DFT results

Task: estimate the r2SCAN+rVV10 result for cesium yttrium mercury selenide (CsYHgSe3) (Cmcm, #63).
Answer: cohesive energy 3.79 eV per atom